DFT results

| crystal | space group | method | bulk modulus B [GPa] |
|---|---|---|---|
| Bi₃SbS₆ | P2₁/m, #11 | r²SCAN+rVV10 | 34 |